DFT results

Within r²SCAN, SrPdAl<sub>3</sub> in Pnma, #62 is found to have a DOS at E<sub>F</sub> of 0.34 per eV per atom.
Within r²SCAN, Mg<sub>3</sub>Rh<sub>4</sub>Ga in R-3m, #166 is found to have a DOS at E<sub>F</sub> of 0.39 per eV per atom.
SrZn2Si2 in P21/m was studied in r²SCAN, where its DOS at E<sub>F</sub> equals 0.14 per eV per atom.
Within r²SCAN, Cu<sub>2</sub>PdSnSe<sub>4</sub> in I-42m, #121 is found to have a DOS at E<sub>F</sub> of 0.69 per eV per atom.